Formula & Case & Method & Remark & Result \\
\hline
MoCl$_{5}$ + N$_{2}$H$_{4}$ → Mo(NH$_{2}$NH)Cl$_{4}$ + HCl (gas-phase protonolysis) & - & transition-state theory with Eckart tunneling on ωB97M-V//ωB97X-D3(BJ) & this method missed its lab check on rates; overstated, as the saddle lies below the reactants & log₁₀ of the rate coefficient in cm³ molecule⁻¹ s⁻¹ at 100 °C in the high-pressure limit -11.0; log₁₀ of the rate coefficient in cm³ molecule⁻¹ s⁻¹ at 200 °C in the high-pressure limit -11.8; log₁₀ of the rate coefficient in cm³ molecule⁻¹ s⁻¹ at 300 °C in the high-pressure limit -12.3; log₁₀ of the rate coefficient in cm³ molecule⁻¹ s⁻¹ at 400 °C in the high-pressure limit -12.6 \\
yttrium-doped wurtzite Al$_{0.67}$Sc$_{0.33}$N (16.7% of cation sites) & (0001)-oriented film at -3% biaxial strain, single Al$_{24}$Sc$_{16}$Y$_{8}$N$_{48}$ special quasirandom structure, monodomain & DFT-LDA & the same calculation in r2SCAN+rVV10 missed its lab check & substrate-clamped piezoelectric constant d$_{33}$,f in the out-of-plane direction 11.65 pm/V \\
clean Cu$_{2}$O(111) surface & 1.24 nm² surface cell & r²SCAN+rVV10 & - & VBM position of the slab on the absolute vacuum scale -5.03 eV; lowest unoccupied state of the slab, referenced to the vacuum level -4.17 eV \\
free pair of neutral yttrium and ruthenium atoms & most stable electronic state found, E = 0 for the dissociated atoms & scalar-relativistic ωB97M-V & not checked against measurements & interaction potential at an internuclear distance of 0.3 Å 10311.5 eV; interaction potential at an internuclear distance of 0.35 Å 6986.4 eV; interaction potential at an internuclear distance of 0.4 Å 4972.7 eV; interaction potential at an internuclear distance of 0.45 Å 3493.2 eV; interaction potential at an internuclear distance of 0.5 Å 2506.6 eV; interaction potential at an internuclear distance of 0.6 Å 1402.6 eV \\
a-In–Ga–Zn–O with cation ratio In:Ga:Zn = 10:1:1 & In atom (bonded to 5 O; 3.79 Å from the defect) at an O vacancy holding one H (charge -1; as H on metal; the missing O was bonded to 4 In; nearest metals In at 1.7 Å, In at 1.9 Å, In at 2.2 Å, In at 3.1 Å and In at 3.7 Å) & LAK on r²SCAN geometries & such values missed their lab check, which had only other elements; a learned potential made the glass; it may ionize in a larger cell; metals trap two of the electrons, and in HSE06 such forms are almost never as stable as charge +1 & ¹¹⁵In quadrupolar coupling constant C_Q 186 MHz \\
the gas-phase protolysis NbCl5 + (CH3)2NNH2 → Nb(CH3N(CH3)NH)Cl4 + HCl & - & transition-state theory with Eckart tunneling on r²SCAN-D4//ωB97X-D3(BJ) & the same calculation in ωB97M-V missed its lab check on rates; overstated, as the saddle lies below the reactants & log₁₀ of the rate coefficient in cm³ molecule⁻¹ s⁻¹ at 100 °C in the high-pressure limit -12.8; log₁₀ of the rate coefficient in cm³ molecule⁻¹ s⁻¹ at 200 °C in the high-pressure limit -13.3; log₁₀ of the rate coefficient in cm³ molecule⁻¹ s⁻¹ at 300 °C in the high-pressure limit -13.6; log₁₀ of the rate coefficient in cm³ molecule⁻¹ s⁻¹ at 400 °C in the high-pressure limit -13.7 \\
iodine abstraction by the Si-terminated NiSi$_{2}$(111) surface (SiI$_{3}$N(C(CH$_{3}$)(NCH(CH$_{3}$)$_{2}$))(CH(CH$_{3}$)$_{2}$)* → SiI$_{2}$N(C(CH$_{3}$)(NCH(CH$_{3}$)$_{2}$))(CH(CH$_{3}$)$_{2}$)* + I*) & - & harmonic transition-state theory on r²SCAN+rVV10//rev-vdW-DF2 & the same calculation in rev-vdW-DF2 missed its lab check on barriers; a lower, chelated state may have been missed; the barrier may be too low, as DFT didn't follow the whole path & 200 °C forward rate constant, log10(k/s⁻¹) 9.2; 300 °C forward rate constant, log10(k/s⁻¹) 9.8; 400 °C forward rate constant, log10(k/s⁻¹) 10.3 \\
the gas-phase dissociative ionization e⁻ + AlMe(NHtBu) → Al(NHtBu) + CH3⁺ + 2 e⁻ & - & CCSD(T)//ωB97X-D3(BJ) & not checked against measurements & E$_{th}$ (thermochemical, 0 K) 11.45 eV \\